DFT results

With HSE06 hybrid DFT, we obtain for MgZn2SnSe4 in I-42m (remark: doubtful: the cell and its end members may not have kept one structure) an energy of mixing from Zn3SnSe4 and Mg3SnSe4 in the I-42m structure of 11.91 meV/atom. With HSE06 hybrid DFT, we obtain for Mg2ZnSnSe4 in I-42m (remark: doubtful: the cell and its end members may not have kept one structure) an energy of mixing from Zn3SnSe4 and Mg3SnSe4 in the I-42m structure of -5.556 meV/atom.